{"formula": "La₂MgBaO₅", "sg": "#71", "xc": "optPBE-vdW", "cell volume per atom [Å³/atom]": 15.9}
{"formula": "MoRh2Cu", "sg": "I4/mmm", "xc": "DFT-r2SCAN", "cell volume per atom [Å³/atom]": 13.6}
{"formula": "Lu₃LaO₆", "sg": "#8", "xc": "r2SCAN+D4", "cell volume per atom [Å³/atom]": 13.7}
{"formula": "AlZnAu₂Mg", "sg": "#156", "xc": "PET-OMat-S (machine-learned potential)", "cell volume per atom [Å³/atom]": 18.6}